| compound | symmetry | system | functional | result |
|---|---|---|---|---|
| Si | Fd$\bar{3}$m | periodically ordered alloy containing 1 Mg_Si per 16 Si lattice sites, F$\bar{4}$3m Si$_{15}$Mg cell, zero net charge, (111)[11$\bar{2}$] shear deformation with all other strains free to relax | r²SCAN | d(Si–Si) (most elongated Si–Si bond, shear strain γ = 0%) 2.340 Å; d(Si–Si) (most elongated Si–Si bond, shear strain γ = 1.4%) 2.344 Å; d(Si–Si) (most elongated Si–Si bond, shear strain γ = 3.5%) 2.350 Å; d(Si–Si) (most elongated Si–Si bond, shear strain γ = 7%) 2.360 Å; d(Si–Si) (most elongated Si–Si bond, shear strain γ = 10.5%) 2.371 Å; d(Si–Si) (most elongated Si–Si bond, shear strain γ = 14%) 2.383 Å |
| CoSi$_{2}$ | Fm$\bar{3}$m | CaF2 prototype, biaxial strain ε$_{xx}$ = ε$_{yy}$ > 0 with σ$_{zz}$ = 0, z normal to (100) | r²SCAN | Si–Si distance for the most elongated neighbor pair under 10% biaxial strain 2.922 Å; Si–Si distance for the most elongated neighbor pair under 12% biaxial strain 2.975 Å |